Formula	Case	Method	Remark	lg(k$_{des}$/s⁻¹) at T = 200 °C	lg(k$_{des}$/s⁻¹) at T = 300 °C	lg(k$_{des}$/s⁻¹) at T = 400 °C
SiH$_3$OC(CF$_3$)(CHC(CF$_3$)(O))* on Ir(211)	-	detailed balance with unit sticking on rev-vdW-DF2	this method missed its lab check on binding energies; some starts fell apart, so it may be short-lived	-8.4	-3.6	-0.2
RhF3 adsorbed on Rh(111)	-	detailed balance with unit sticking on rev-vdW-DF2	this method missed its lab check on binding energies; some starts fell apart, so it may be short-lived	-20.9	-14.2	-9.6
CH$_2$CHCCH/Mo(321)	-	detailed balance with unit sticking on RPBE//rev-vdW-DF2	the same calculation in rev-vdW-DF2 missed its lab check on binding energies	-19.8	-13.0	-8.2
CF$_2$O/W(110)	-	detailed balance with unit sticking on r2SCAN+rVV10//rev-vdW-DF2	the same calculation in rev-vdW-DF2 missed its lab check on binding energies; some starts fell apart, so it may be short-lived	-0.3	2.7	4.7
HN(CH$_3$)$_2$/Ru(0001)	-	detailed balance with unit sticking on r2SCAN+rVV10//rev-vdW-DF2	the same calculation in rev-vdW-DF2 missed its lab check on binding energies	0.7	3.5	5.4
HI adsorbed on the Si-terminated (10$\bar{1}$1) surface of hexagonal MoSi$_2$	-	detailed balance with unit sticking on optB88-vdW//rev-vdW-DF2	the same calculation in rev-vdW-DF2 missed its lab check on binding energies; some starts fell apart, so it may be short-lived	11.0	11.6	11.9
SiH2Cl2 adsorbed on Si/Ti-terminated C54-TiSi2(131) (axes a < b < c)	-	detailed balance with unit sticking on rev-vdW-DF2	this method missed its lab check on binding energies; some starts fell apart, so it may be short-lived	-0.8	2.1	4.2
AlH(CH3)Br adsorbed on Al-terminated Al3Ta(110)	-	detailed balance with unit sticking on r2SCAN+rVV10//rev-vdW-DF2	the same calculation in rev-vdW-DF2 missed its lab check on binding energies	-5.7	-1.6	1.2
atomic I adsorbed on Si-terminated MnP-type RhSi(011) (axes b < a < c)	-	detailed balance with unit sticking on r2SCAN+rVV10//rev-vdW-DF2	the same calculation in rev-vdW-DF2 missed its lab check on binding energies	-13.3	-8.5	-5.2
SiH$_2$Cl$_2$ adsorbed on Si-terminated PtSi(011) (axes b < a < c)	-	detailed balance with unit sticking on rev-vdW-DF2	this method missed its lab check on binding energies	12.4	12.9	13.2
Ru(dmbd)(CO)3 adsorbed on Al-terminated RuAl(100)	dmbd: 2,3-dimethylbutadiene	detailed balance with unit sticking on r2SCAN+rVV10//rev-vdW-DF2	the same calculation in rev-vdW-DF2 missed its lab check on binding energies	6.8	9.0	10.6